* Co3Cu2Al8 [Cmmm], (110) surface, 19.6 Å film: r2SCAN E_surf 1.54 J/m^2
* yttrium molybdenum oxide YMoO3 [Pnma], (001) facet, slab thickness = 10.4 Å: HSE06 (remark: not the ground state) E_surf 1.54 J/m^2
* lanthanum silver oxide La4Ag2O [I4/mmm], (001) facet, slab thickness = 15.1 Å: r²SCAN+D4 E_surf 0.82 J/m^2
* Ba2Al intermetallic [C2/m], (010) facet, slab thickness = 6.8 Å: PBEsol E_surf 0.40 J/m^2
* U2Ni2In intermetallic [P4/mbm], (100) facet, slab thickness = 7.4 Å: PET-OMat-S (machine-learned potential) E_surf 1.43 J/m^2
* Mg2NbIr intermetallic [F-43m], (110) facet, slab thickness = 13.5 Å: r2SCAN E_surf 1.73 J/m^2
* ScMnGe [I4/mmm], (001) surface, 13.4 Å film: PBEsol+SOC E_surf 0.96 J/m^2
* HfZrCS [R3m], (11-20) surface, 6.7 Å film: PBEsol E_surf 2.57 J/m^2